{"formula": "tetragonal Be₂Zn₃S₄Se", "sg": "I4̄m2, #119", "xc": "r²SCAN", "volume per atom [Å³/atom]": 18}
{"formula": "cubic InB₃N₄", "sg": "P4̄3m, #215", "case": "ε_biax = +2% in the (111) plane", "xc": "SCAN", "E_strained − E_unstrained [meV atom⁻¹]": 9.265, "mean in-plane stress σ_∥ (positive = tensile) [GPa]": 10.15}